Computed values

Compound, Space group, Case, Method, Surface energy σ [J m-2]
CaN3NbO3ScTa, R3, (10-14)-oriented surface, r2SCAN, 1.49
Cu3Y2Zn14, R-3m, (01-12)-oriented surface, r2SCAN, 1.37
Nb2SbTe6Zr, I4/mmm, (213)-oriented surface, r2SCAN+rVV10, 0.79
Al2Hf3Nb2Zr, Pm, (100)-oriented surface, r2SCAN, 1.90
C14 Mg2Sr, -, (10-11)-oriented surface, r2SCAN, 0.69
AsIn8P7, F-43m, (311)-oriented surface, r2SCAN+rVV10, 0.99
AgAl4K3O8, P21/c, (100)-oriented surface, r2SCAN+rVV10, 1.44
AlBi2Cs3, Immm, (130)-oriented surface, r2SCAN+rVV10, 0.19